Q: What does r2SCAN+rVV10 give for triclinic Sm(NH₂SO₃)₃·H₂O in P-1?
A: The elastic stiffness constant C11 is 64.9 GPa, the elastic stiffness constant C12 is 16.9 GPa, the elastic stiffness constant C13 is 19.6 GPa, the elastic stiffness constant C22 is 63.2 GPa, the elastic stiffness constant C23 is 16.6 GPa and the elastic stiffness constant C33 is 56.6 GPa.